compound	system	theory	average O-Mo distance in the surface bonds [Å]	average Bader partial charge of the largest surface-bound fragment of a molecule [e]	shift in the slab cell's dipole moment on inhibitor coverage, relative to the uninhibited surface (positive end towards vacuum counted as positive) [e Å]
bare Mo(110) surface	inhibitor layer of butylphosphonic acid (bound by BuPO3H2 → PC4H10O3* + ½ H2), 1.54 nm² surface unit cell, packing density 0.7 molecules/nm²	r2SCAN+rVV10	2.26	-0.76	0.64